Within rSCAN, In3Au (space group #225) (remark: doubtful: it includes the strain energy of another functional's geometry) is found to have a formation energy of 0.01 eV per atom.

Within SevenNet-0 (machine-learned potential), CoPTe (space group Pca21) is found to have a formation energy of -0.33 eV per atom.